Simulation summary

When the reaction benzaldehyde → C7H6O(CH3)* (in which the surface's Si-C bond parts, with what it took from the surface in brackets) on methylated a-SiO₂ (SiOCH model) with 2.8 Si-CH₃ and 1.4 OH per nm² (1.45 nm² surface unit cell) is calculated with r2SCAN+rVV10 (remark: one patch of a glass that a learned potential made; the slab may have a lower form), the length of the new O-Si bond in the product is 1.60 Å and the length of the new C-C bond in the product is 1.52 Å.